Li₄ZnP₂ (R3m, no. 160) | r2SCAN+rVV10, quasi-harmonic to first order | mean linear thermal expansion at 300 K by r2SCAN 26.4 10⁻⁶/K | mean Grüneisen parameter at 300 K by r2SCAN 1.67 | thermal pressure coefficient at 300 K by r2SCAN 4.11 MPa/K